[r2SCAN+SOC] Pt2Cu3 (space group P42/m), (001) surface, 7.6 Å film: surface energy = 1.9 J/m²
[DFT-HSE06] Sc-Pd-Ag compound Sc4Pd5Ag (space group P4/mmm, No. 123), (110) facet, t_film = 7.0 Å (remark: doubtful: it includes the strain energy of another functional's geometry): surface energy = 1.2 J/m²